At the PBEsol on r2SCAN geometries level, vacancy-assisted In migration in TaN (P-6m2, #187) (substitutional on the N site, paired with V_N) (remark: the same calculation in r2SCAN missed its lab check; may not be converged with the cell's size; a structure wasn't relaxed in its final electronic state) shows an E_a for diffusion at constant c_v of 2.96 eV.